The (2-1-13) surface of Al3RhO6 (R3) was studied in r2SCAN+rVV10 (remark: may be polar), where its surface energy σ equals 2.37 J m-2. Within r²SCAN, the (100) surface plane of perovskite ScErO3 is found to have a surface energy σ of 1.48 J m-2. The (211) surface of antifluorite Rb2Te (Fm-3m) was studied in r2SCAN+rVV10, where its surface energy σ equals 0.31 J m-2. The (021) surface plane of Cr2Se2S (C2/c, No. 15) was studied in r2SCAN+rVV10, where its surface energy σ equals 1.11 J m-2. Within r2SCAN+rVV10, the (22-1) surface plane of Th2LaSb3Te (Cc, No. 9) is found to have a surface energy σ of 1.02 J m-2. Within r²SCAN, the (10-13) surface plane of Mn6Cr2Ti3Zr (P3m1, No. 156) is found to have a surface energy σ of 2.12 J m-2. The (010) surface plane of Mn3Sc2Si (C2, No. 5) was studied in r²SCAN, where its surface energy σ equals 1.72 J m-2. Within r²SCAN, the (001) surface plane of Mn2O5P (C2/c, No. 15) is found to have a surface energy σ of 0.78 J m-2. Within r²SCAN, the (10-1) surface plane of Mo4As3 (C2/m, No. 12) is found to have a surface energy σ of 1.14 J m-2. The (10-14) surface plane of WMnN2 (P6_3/mmc, No. 194) was studied in r²SCAN (remark: perhaps lowered by a distortion), where its surface energy σ equals 2.32 J m-2. The (11-20) surface of Si2O3F2 (P6mm) was studied in r²SCAN (remark: perhaps lowered by a distortion), where its surface energy σ equals 1.22 J m-2. Within r²SCAN, the (111) surface plane of CrB-type nickel monoboride (spin polarisation off) is found to have a surface energy σ of 1.69 J m-2. The (111) surface plane of MoMn2O5 (I4_1/amd, No. 141) was studied in r2SCAN+U (remark: perhaps lowered by a distortion), where its surface energy σ equals 0.63 J m-2. Within r²SCAN, the (001) surface plane of ScAsS (Pnma, No. 62) (remark: may be polar) is found to have a surface energy σ of 0.59 J m-2. The (103) surface plane of Mo5B3 (I4/mcm, No. 140) was studied in r²SCAN, where its surface energy σ equals 3.27 J m-2. Within r²SCAN, the (10-11) surface plane of Cr3Ti3Ge2Si (P-62m, No. 189) is found to have a surface energy σ of 2.15 J m-2.